First-principles data

initially uncovered monoclinic-phase HfO₂ (1̄11) facet following adsorption of 3.1 HCl per square nanometre, periodic surface cell, 1.31 nm² in area | r2SCAN+rVV10 (remark: a rebuilt layer, which a real surface needn't reach; from a provisional projection) | mean H-O ICOHP for added hydrogen bonded to 1 O: -9.08 eV | mean H-O bond order (ICOBI) for added H bonded to 1 O: 0.74